{"formula": "amorphous HfO2 with 6.7 OH/nm²", "case": "reaction O-H* + HfCpCl3 → O-Hf(C5H5)Cl2* + HCl (HfCpCl3 = trichloro(cyclopentadienyl)hafnium) at a full inhibitor layer of butanethiol (bound by BuSH + OH* → C4H9S* + H2O; 3.3 per nm²), 1.19 nm² supercell, gas pressure 10 Pa", "xc": "transition-state theory on HSE06-D3(BJ)//r²SCAN+rVV10", "remark": "not checked against measurements; from a constrained structure, not a true saddle; one patch of a glass that a learned potential made; with estimated vibrations", "log10 of the site-normalized net reaction rate in s⁻¹ at 150 °C, with competing channels neglected": -1.4, "log10 of the site-normalized net reaction rate in s⁻¹ at 250 °C, with competing channels neglected": 0.8, "log10 of the site-normalized net reaction rate in s⁻¹ at 350 °C, with competing channels neglected": 0.4}